* SiGe (C2/m, #12): GGA-PBEsol calculated direct gap Eg,dir 0.772 eV
* TiSi3O8 (Pmmm, #47): GGA-PBEsol calculated direct gap Eg,dir 1.055 eV
* TlMgO6I (P312, #149), at p = 8 GPa: M08-SO calculated direct gap Eg,dir 5.872 eV
* PbMg3Se4 (I-42m, #121): r²SCAN calculated direct gap Eg,dir 2.606 eV